Computed values

| Formula | Symmetry | System | Method | Result | observed |
|---|---|---|---|---|---|
| BaIrRhB2 | I-4m2 | - | HSE06 | formation energy -0.6 eV/atom | - |
| Sn₃Pb₅O₁₂ | P1 | - | r2SCAN | cell volume per atom 15 Å³ per atom | - |
| sodium metaborate | Cc | - | MACE-MPA-0 (machine-learned potential) | formation energy -2.4 eV/atom | NaBO2 (trigonal, R-3c): formation enthalpy = -976 kJ/mol (298 K) |
| MgZnSeS | P1 | - | PBEsol | formation energy -1.0 eV/atom | - |
| Hg2Zn2S3Se | P3m1 | - | r2SCAN | minimum optical phonon frequency ω_min at the Γ point (imaginary modes negative) 12.89 1/cm | - |
| Li₂ThPbSe₄ | P2/m | - | optB88-vdW | calculated bandgap energy 1.3 eV | - |
| KNaTiF₆ | P312 | (101̄0) plane strained biaxially by +2% | HSE06 | calculated Eg^dir 7.300 eV | - |
| AgPdIn2Bi2 | F222 | - | PBEsol | density of electronic states g(E) within roughly 0.2 eV on either side of the Fermi level 0.415 states/eV per atom | - |